DFT results

At the BLYP level, neutral antisite Mg on the Sn sublattice in SnZn2Mg3 in P4/mmm, no. 123 (54-site supercell, all Δμ = 0 relative to the elemental phases) (remark: doubtful: it includes the strain energy of another functional's geometry) shows an E_form of -0.23 eV. At the r2SCAN+D3(BJ) level, a (100)-oriented surface of OsLaGe3 in I4mm, no. 107 (film thickness 13.2 Å) shows a D(E) averaged from about 0.2 eV below to about 0.2 eV above E_F of 0.416 states/eV per atom. According to PET-MAD-S 1.6 (machine-learned potential), a Nb substitutional on Ti in TaTiGe in P31m, no. 157 (1-in-9 replacement) has a substitution energy E_sub of 0.59 eV. At the LDA level, a (100)-oriented surface of In7Pd2Sc in I4/mmm, no. 139 (film thickness 9.0 Å) shows a work function of 4.35 eV. According to vdW-DF-C09, a Co substitutional on Pt in fluorite-type Sn2Pt in Fm-3m, no. 225 (1-in-8 replacement) (remark: doubtful) has a D(E) averaged from about 0.4 eV below to about 0.4 eV above E_F of 0.347 states/eV per atom. According to r²SCAN, a neutral Lu vacancy in NbLuN2 in P6_3/mmc, no. 194 (32-atom host supercell) has an average outward relaxation of the first-neighbor shell around the defect of 0.092 Å and a greatest distance moved by any host atom of 0.098 Å. At the HSE06 level, Pd2La2PAsO2 in P4mm, no. 99 shows a D(E) averaged from about 0.4 eV below to about 0.4 eV above E_F of 0.290 states/eV per atom. According to r²SCAN, Cd substituting for In (site 2 of 4) in In4N3P in P3m1 (1 in 16) (remark: doubtful) has a substitution energy E_sub of 0.92 eV. At the r²SCAN level, the (001) surface of YbNi4P2 in P42/mnm (7.1 Å film) (remark: doubtful) shows a D(E) averaged from about 0.2 eV below to about 0.2 eV above E_F of 1.232 states/eV per atom. At the HSE06 level, a (100)-oriented surface of IrNbSr in P4/nmm, no. 129 (film thickness 4.5 Å) (remark: doubtful: it includes the strain energy of another functional's geometry) shows a surface energy of 1.26 J m⁻². According to r²SCAN, a (110)-oriented surface of Hf3Te in I-4, no. 82 (film thickness 7.9 Å) has a surface energy of 1.13 J m⁻². At the PBEsol level, SnInAu2 in R3m, no. 160 shows a D(E) averaged from about 0.2 eV below to about 0.2 eV above E_F of 0.377 states/eV per atom, a ⟨v_F⟩ of 10.29 10⁵ m/s, a Hill-averaged shear modulus G_H of 8.54 GPa, a polycrystalline Young's modulus (Hill) of 24.66 GPa, an elastic constant C11 of 79.33 GPa and an elastic constant C12 of 72.99 GPa. According to r²SCAN, a neutral Zn vacancy (site 4 of 4) in Zn8CuHf3 in Cm, no. 8 (36-site supercell, all Δμ = 0 relative to the elemental phases) has an E_form of 1.00 eV. According to r²SCAN, the (10-10) surface of NaICl2 in P63/mmc (3.8 Å film) has a theoretical bandgap of 2.19 eV. According to r²SCAN, AlSrBa2O in P4/mmm, no. 123 has a volumetric mass density of 4.332 g/cm3, an average nearest-neighbor distance of 2.874 Å, a lattice parameter c of 5.088 Å and a mean separation ⟨d⟩ between strontium and its 2 closest neighbors of 2.544 Å. According to BLYP, Al3NiPt2Ti3 in P-62m, no. 189 has a mean atomic volume of 16.0 A^3/atom.